First-principles data

Within r²SCAN, the (100) surface plane of Al₂Zr₂Hf₃Si₂ (P2₁/c) is found to have an E_vac − E_F of 4.7 eV.